Computed values

[r2SCAN] Al2Si in No. 164: magnetization M = 0.00 μB/atom
[r2SCAN] V2NiCu in P4/nmm: magnetization M = 0.00 μB/atom
[r2SCAN] Ge2HfN4 in No. 164: magnetization M = 0.00 μB/atom
[HSE06+D3] C28H26O4N8S14 in No. 2: magnetization M = 0.00 μB/atom
[r2SCAN+rVV10] CuS2Ti in No. 43: magnetization M = 0.00 μB/atom
[r2SCAN] WGe in P4/nmm: magnetization M = 0.00 μB/atom
[r2SCAN] Si3V2Zn in No. 1: magnetization M = 0.00 μB/atom
[r2SCAN] As2CrSnSr in No. 57 (remark: the magnetic order is undecided): magnetization M = 0.59 μB/atom